Simulation summary

When interstitial Si in 4H-SiC (space group P63mc) (4H polytype, charge +3, spin 1/2, about C3v symmetry, nucleus: C with 4 Si at 1.81 to 1.90 Å, 3.64 Å from the atom with the most spin, mean of 3 alike) is calculated with r2SCAN on HSE06 geometries (remark: this charge is never the stable one), the Voronoi spin population of the atom is 0.004 electrons.
When the gas-phase reaction AlF3 → AlF2 + F is calculated with a collision-limit estimate on PBE0-D3(BJ) (remark: not checked against measurements), the log₁₀ of the upper-bound high-pressure-limit rate coefficient in s⁻¹ at 200 °C is -50.4, the log₁₀ of the upper-bound high-pressure-limit rate coefficient in s⁻¹ at 300 °C is -38.5 and the log₁₀ of the upper-bound high-pressure-limit rate coefficient in s⁻¹ at 400 °C is -30.2.